Computed values

1. cubic ScWTcRu [F4̄3m]: r²SCAN average volume per atom 15.4 Å³ per atom
2. hexagonal Hf₆ZnSb₂ [P6̄2m]: r²SCAN crystal density 12.15 g/cm³, energy relative to competing phases -40 meV/atom, cohesive energy per atom 5.49 eV per atom, electronic density of states at the Fermi level N(EF) 0.38 per eV per atom